DFT results

1. Pd7Cr3 (C2/m, monoclinic), ferromagnetic (010) planes stacked antiferromagnetically: DFT-PBEsol atomic volume 14.0 Å³ per atom
2. Al3GaP3As (P3m1, trigonal): DFT-PBEsol atomic volume 21.0 Å³ per atom
3. Bi4LiPt3Sr2 (P-4m2, tetragonal): DFT (r2SCAN) atomic volume 25.8 Å³ per atom
4. Ca4Ni4Al (C2/m): SevenNet-0 (machine-learned potential) atomic volume 20.7 Å³ per atom